Computed values

Compound  System  Method  Remark  max. cell-angle deviation from 90° [degrees]
perovskite SrTiO3 with 7 Sr replaced by Ca in a supercell of 8 formula units  unstressed Pm structure, one quasi-random configuration, a ≤ b ≤ c in pseudocubic notation  GGA-PBEsol  not checked against measurements; the perovskite cell's tilts and polarity may come from its cation order  0.8